bulk SiGe (F-43m) in which 3.12% of the silicon sites are occupied by zinc (impurity density 7.3×10²⁰ cm⁻³), ordered alloy, periodic dopants in charge state q = 0, undoped lattice parameters from r2SCAN, w/o SOC; LAK on r2SCAN geometries (remark: not checked against measurements); rms hole–defect scattering matrix element of the dopant multiplied by supercell volume Ω, for q = 0.57 Å⁻¹ at 0.34 eV from the valence band maximum 170 eV Å³
α-cristobalite SiO2(101) with 4.9 single silanols per nm², Mn atom (in HMnS; bonded to S, and to 2 O of the surface) of the adsorbed product of the step O-Mn(EtCp)* + H2S → O-Mn(SH)* + EtCpH (earlier: Mn(EtCp)2 binds at O-H and loses EtCp as EtCpH), coverage 0.61 per nm²; PBEsol ΔSCF on r2SCAN+rVV10 geometries (remark: its lab check passed, but had no case like this; its calibration, in a metal, may not carry over; the product may have lower forms; less sure, as electrons probably drifted into a level that the hole pulls down; about the mean of a spin-split line; less sure for a transition metal in a compound); Mn 2p3/2 binding energy (referenced to the vacuum level of the adsorbate-free surface, calibrated to one measured line) 646.64 eV
cubic diamond (C), substitutional beryllium paired with substitutional oxygen, charge -1, Cs symmetry, atom: the defect's Be, with 1 O and 3 C as neighbours; PBEsol at r2SCAN's lattice; Einstein frequency along the stiffest axis (all other atoms fixed) 991 1/cm
W on Si's site near the interface of SiO2 on Si(001) (model 3), interface 2, depth 1.4 Å into a-SiO2, 4 oxygen neighbors; hybrid DFT (HSE06) (remark: one site in one model; this method missed its lab check); isotropic W-183 hyperfine coupling constant of the atom with the largest spin density, charge state -1 212.5 MHz
hexagonal GaN, manganese atom occupying a gallium lattice site paired with a nitrogen monovacancy, μ_tot(q = +1) = 4 μB, μ_tot(q = 0) = 5 μB, q = +1 in a metastable atomic configuration; DD-r2SCAN (remark: from an extrapolated curve; such barriers missed their lab check, and real ones can be far lower); classical activation energy for hole capture at charge 0, from the CC diagram 0.12 eV
the reaction Ni(CH3N(CH3)CH2C(CH3)O)(dmap)* → Ni(dmap)* + CH3N(CH3)CH2C(CH3)O* on Al-terminated Ni2Al3(10-11), dmap: 1-dimethylamino-2-propoxide; optB88-vdW//rev-vdW-DF2 (remark: this method puts whole depositions too far uphill; a bond is so stretched that an adsorbate may be little more than its pieces); reaction energy relative to isolated adsorbed species, without coadsorbate interactions -1.19 eV
CCCHO* + O* → CCCO* + OH* on Rh(100); optB88-vdW//rev-vdW-DF2 (remark: the same calculation in rev-vdW-DF2 missed its lab check); barrier height from the separately adsorbed reactants 1.36 eV
Mo(110), with half a layer of O in threefold hollows (2×1), band of the umbrella of CH3 bonded to Si (3 modes per cell) at the reacting site after the step SiMe3(NMe2) → SiMe3* + NMe2*, 1.1 nm² cell; DFT (PBEsol) (remark: not checked against measurements; the product may have lower forms); IIR per cell (E ⊥ surface) 14 km/mol
[Al(C8H4O4)(H2O)4]⁺ in aqueous solution, octahedral, singlet, ligand bound by 2 carboxyl O; ligand, in any protonation state: phthalate; B3LYP-D4/C-PCM with no outer waters; r(Al–O_carboxyl) 1.825 angstrom; r_min(Al–O_water) 1.937 angstrom; longest Al–O(H2O) bond 1.951 angstrom
Al(CH3)3* → Al(CH3)2* + CH3* on F-precovered (9.8 nm⁻²) Al/Ir-terminated IrAl(110), periodic surface cell of 1.02 square nanometres; rev-vdW-DF2 (remark: this method missed its lab check on clean surfaces' barriers; the layer has a lower arrangement that the search missed; the surface itself rearranges; the layer rearranges into a higher form than its reference, and a lower one may exist; the search may have missed a lower arrangement of the layer; may include a further rebuilding of the surface; an earlier saddle may be higher); transition-state level on the energy profile, with the gas-phase reactant as zero -2.41 eV
F/Si(100) at a coverage of 13.5 atoms/nm² (starting from the clean p(2×2) buckled-dimer surface), one impact of a neutral 50 eV Ar atom, impact along the surface normal, aimed at 0.1 Å from the centre of the broadest gap between the top-lying atoms, b = 1.44 Å relative to F 0.5 Å below the top and b = 0.89 Å relative to Si 3.5 Å below the top, slab at 0 K; r2SCAN molecular dynamics (remark: the slab is thin for this impact; one trajectory, not a mean); kinetic energy of the retained atoms at the end of the 548 fs run 2.89 eV; potential-energy increase ΔEp in the final frame, at 548 fs 14.64 eV; total energy absorbed by the damping that represents the bulk at the final time of 548 fs 31.53 eV
Ni2Si in Pnma, bound B–vacancy pair, with the vacancy on the Si site,, B–Ni coordination number 9, E_f(V_Si) included, reference states: rhombohedral α-B and elemental Si; RPBE on rescaled r2SCAN geometries (remark: not checked against measurements); heat of solution without zero-point correction 1.24 eV
3C-SiC, molybdenum atom occupying a silicon lattice site, 3C polytype, charge 0, spin 1, about Td symmetry, nucleus: Si with 4 C at 1.88 to 1.89 Å, 6.17 Å from the atom with the most spin, mean of 12 alike; PBEsol on HSE06 geometries; net spin within the atom's Voronoi cell 0.002 electrons
CoSi2 in Fm-3m, one added atom of iridium, Co-site kick-out, with the displaced Co kept in the cell; DFT (r2SCAN); distance from the Ir defect atom to the nearest Co site of the perfect lattice 0.08 angstrom
regular Si-Si bond with added H and Cl near the interface of Si4O5N2 on Si(001), 1.0 angstroms inside the silicon from interface 1; TASK (remark: one site in one model; one charge is only metastable; its rebonding leaves an atom further out short of a bond; the defect moves or rebonds away from this site; the same calculation in HSE06 missed its lab check); E(-1/-2) − EV, with EV of Si 1.51 eV
Si2CN4 in Aea2, copper in an interstitial position, dopant-favourable growth limit, μ_Cu − μ_Cu(elemental) = 0 eV; r2SCAN with HSE06 band edges (remark: a lower state may be missing; not checked against measurements); defect formation energy ΔHD,q (q = +2, EF = EV) -1.16 eV; defect formation energy ΔHD,q (q = +1, EF = EV) -0.65 eV; defect formation energy ΔHD,q (q = 0, EF = EV) 3.25 eV; defect formation energy ΔHD,q (q = -1, EF = EV) 6.61 eV; defect formation energy ΔHD,q (q = -2, EF = EV) 11.34 eV; formation energy for EF in the middle of the band gap 2.23 eV